Formula  Space group  System  Method  Remark  Enthalpy of solution at saturation [eV]  Solute-induced volume change [Å³ per solute atom]
MnB4 (manganese boride)  Pnnm  aluminum dissolved at low concentration  r2SCAN  it replaces Mn  2.19  3.1